Computed values

- W3CoB3 (space group Cmcm), neutral B interstitial, 42-atom cell: DFT (r2SCAN) displacement d_max of the most displaced host atom 0.338 angstrom
- Mg2Y3In (space group P-3m1), Cd substituting for In, 25% Cd: optB88-vdW density of states N(E) averaged over approximately E_F ± 0.4 eV 0.915 states/eV per atom
- Zn₄Be₂SeTe₅ (space group Cm), Se_Te⁰ center (site 2 of 5), 36 atoms per supercell: hybrid DFT (HSE06) calculated largest gap near E_F 2.358 eV, calculated electronic gap between occupied and empty levels 2.358 eV
- Ni₂YSb₂, film, in (100) orientation,, film thickness ~9 Å, plane indexed on the ordered lattice, Fe replacing the outermost Ni atoms: HSEsol calculated band gap E_g 0.00 eV